Simulation summary

compound & space group & case & functional & result \\
\hline
Al2Cu2LaSr3O10 & No. 4 & (101) face & r2SCAN & IP 4.13 eV \\
Cu4Tl3KO4 & No. 8 & temperature: 300, bands: hse06, carriers: holes, doping: 19 & derived from AMSET without the carriers' screening of phonons (r2SCAN's bands fitted to HSE06's, with spin-orbit coupling), and from the phonons' Boltzmann equation (r2SCAN+U) & ZT_max (p-type, T = 300 K, calculated κph) 0.12 \\
CHB & No. 129 & temperature: 300 & Boltzmann equation in r2SCAN+rVV10 & average κ_lat (r2SCAN+vdW, 300 K) 149.4 W/(m K); r2SCAN Boltzmann-equation mean phonon linewidth relative to frequency at room temperature 0.71 %; coherence fraction κC/(κP + κC) at room temperature from r2SCAN BTE calculations 0.24 % \\
Mg3YAs3 & No. 148 & (0001) face & r2SCAN & surface energy per unit area 0.69 J/m² \\
Ga2Ge2S7 & No. 36 & - & r2SCAN & average volume per atom 22.9 Å^3/atom \\
SnTi2CaO6 & No. 11 & - & r2SCAN & formation enthalpy -2.90 eV/atom \\
Re3W6Ti & No. 166 & - & r2SCAN, from the optical spectrum & Drude plasma energy ħω_p 3.99 eV \\
IrOs2B6 & No. 63 & - & r2SCAN & net spin moment 0.00 μ_B/atom \\
SnZnAsP & No. 24 & - & r2SCAN & max. principal κL (300 K, BTE, r2SCAN) 25.03 W/(m K) \\
ordered Hf0.5Zr0.5 & No. 187 & (11-22) face & r2SCAN & surface energy per unit area 2.03 J/m² \\
In16Mn7CdO32 & No. 215 & temperature: 300, grain: 50 & r2SCAN+U & Γ_4ph/Γ_total of heat-carrying phonons at room temperature (r2SCAN+U, BTE) 3.9 %; thermal-conductivity-weighted median phonon mean free path Λ50 at room temperature (Boltzmann transport, r2SCAN with Hubbard U) 261.7 nm; normalised phonon thermal conductivity κph/κph,bulk at grain size d = 50 nm and T = 300 K (r2SCAN+U) 26 % \\
CdCs2GeO4 & No. 29 & - & r2SCAN+rVV10 & net spin moment 0.00 μ_B/atom \\
AlTe & No. 194 & carriers: electrons & PBEsol, with HSE06's band energies & electron mobility along the highest-mobility axis (full matrix elements) 99 cm² V⁻¹ s⁻¹; basal-plane electron mobility (tetragonal, trigonal or hexagonal crystal) 99 cm² V⁻¹ s⁻¹; electron mobility along the c axis of a tetragonal, trigonal or hexagonal crystal 80 cm² V⁻¹ s⁻¹; weighted electron mobility μ(m*_DOS/me)^(3/2) 190 cm² V⁻¹ s⁻¹; momentum relaxation time τm of electrons 23 fs; abs(S) at ne = 10¹⁸ cm⁻³ (same model) 500 μV/K \\
CdGe2I6 & No. 148 & carriers: holes & HSE06 with spin-orbit coupling where it matters, averaged at 300 K, over all directions & direction-averaged hole mass from HSE06 1.70 mₑ \\
RuSi3B4C3 & No. 156 & (10-10) face & r2SCAN & surface energy per unit area 2.42 J/m² \\
ZrHf2ScN4 & No. 123 & spin-orbit: if heavy & the Boltzmann equation for a metal (on r2SCAN's electron-phonon coupling, with PBEsol's spin-orbit correction) & intrinsic (phonon-limited) resistivity ρe-ph at room temperature (r²SCAN plus SOC correction, if any) 15.79 μΩ-cm; electrical resistivity due to phonon scattering at room temperature along the least resistive direction 14.59 μΩ-cm; resistivity anisotropy ρ_max/ρ_min 1.30; electronic mean free path ℓ at room temperature from r²SCAN, with any spin–orbit coupling correction included 6.0 nm; τ_Drude (300 K, r2SCAN, SOC-corrected where applicable) 5.7 fs; ρ(300 K) for 8 nm × 8 nm wire (r2SCAN, SOC-corrected where applicable) 23.3 μΩ-cm \\